First-principles data

single Sn atom on free-standing monolayer 1H-WS2 with one S of the top layer substituted by O, adsorbed state for incidence from below; r²SCAN+rVV10 (remark: this method missed its lab check); signed height from the midplane of the layer, positive above: -4.20 Å
one Ar atom on free-standing monolayer 1H-MoS2 with O in place of one S of the upper face, in its physisorption well on the upper side; r²SCAN+rVV10; height above the sheet's mid-plane: 4.23 Å; lateral distance d_lat to the centre of the defect: 0.04 Å; Bader charge on Ar: 0.00 e; smallest separation between the guest argon and any oxygen atom of the host sheet: 3.15 Å; displacement of the most displaced sheet atom: 0.01 Å; net spin magnetic moment μs: 0.00 μ_B
isolated Mo atom on substrate-free single-layer h-BN with a 21.8° misorientation tilt boundary of pentagons and heptagons having homonuclear B-B bonds, landing site when arriving from above; r²SCAN+rVV10 (remark: this method missed its lab check); signed height from the midplane of the layer, positive above: 2.59 Å
single Ru atom on free-standing monolayer 1H-MoTe2 with one Te of the top layer substituted by O, landing site when arriving from above; r²SCAN+rVV10 (remark: this method missed its lab check); signed height from the midplane of the layer, positive above: 1.16 Å